diamond cubic Si, Cᵢ-Hᵢ associate, net charge +1 e / r2SCAN meta-GGA (remark: such values missed their lab check; one k-point can split like atoms by about 0.3 eV; the frozen core may make Si's shifts 10 to 20% too large) / initial-state Si 2p core-level binding energy shift relative to the pristine crystal for an atom 2.0 Å from the defect center: 1.12 eV / initial-state Si 2p BE shift vs. the perfect crystal (avg. of 2 atoms, 2.1 Å from defect center): 0.71 eV / initial-state Si 2p BE shift vs. the perfect crystal (avg. of 2 atoms, 2.9 Å from defect center): 0.19 eV / initial-state Si 2p core-level binding energy shift relative to the pristine crystal for an atom 3.0 Å from the defect center: 0.34 eV / initial-state Si 2p core-level binding energy shift relative to the pristine crystal for an atom 3.1 Å from the defect center: 0.43 eV / initial-state Si 2p core-level binding energy shift relative to the pristine crystal for an atom 3.2 Å from the defect center: 0.21 eV
α-quartz SiO2 (P3221), C on O's site next to interstitial Cu, charge -1 / r2SCAN meta-GGA (remark: such values missed their lab check) / initial-state Si 2p core-level binding energy shift relative to the pristine crystal for an atom 3.4 Å from the defect center: -1.61 eV / initial-state Si 2p core-level binding energy shift relative to the pristine crystal for an atom 3.6 Å from the defect center: -1.62 eV / initial-state O 1s core-level binding energy shift relative to the pristine crystal for an atom 3.8 Å from the defect center: -1.07 eV / initial-state O 1s BE shift vs. the perfect crystal (avg. of 2 atoms, 4.2 Å from defect center): -1.08 eV / initial-state Si 2p core-level binding energy shift relative to the pristine crystal for an atom 4.3 Å from the defect center: -1.68 eV / initial-state O 1s core-level binding energy shift relative to the pristine crystal for an atom 4.6 Å from the defect center: -0.40 eV
4H-SiC, S_{C} center, 4H phase, q = +2, C lattice site with 4 C–Si distances of 1.88–1.90 Å / r2SCAN meta-GGA (remark: such values missed their lab check; the frozen core may make Si's shifts 10 to 20% too large) / initial-state Si 2p BE shift vs. the perfect crystal (avg. of 4 atoms, 2.2 Å from defect center): 1.38 eV